Simulation summary

beta-SiC, C-site Sc (Sc$_\text{C}$), 1×10²⁰ cm⁻³ defects in the +3 charge state, Sc displaced on relaxation into an interstitial–vacancy-like pair, without phonon–carrier scattering / r2SCAN + T-matrix and Boltzmann transport (remark: this method missed its lab check on dopants that give free carriers; the defect's scattering is probably a little low; rough, as an atom is too loosely held to be harmonic) / lattice thermal conductivity at 300 K with a boundary scattering length of 20 nm 25.8 W/(m·K) / lattice thermal conductivity at 300 K with a boundary scattering length of 100 nm 49.7 W/(m·K) / lattice thermal conductivity at 300 K with a boundary scattering length of 1000 nm 76.4 W/(m·K)